DFT results

In experiments on Cs2SnP2Se6 (P21/c), the band gap is 2.06 eV (monoclinic).
Q: What does B3LYP give for Cs2SnP2Se6 (P21/c) (remark: it relaxed far from the starting structure)?
A: The calculated band gap is 3.16 eV.

When HgCl (I4/mmm) is measured, a = 4.45, c = 10.89 Å (calomel, tetragonal).
Q: What does r2SCAN+D3 give for HgCl (I4/mmm)?
A: The lattice constant a is 4.447 Å and the lattice constant c is 11.009 Å.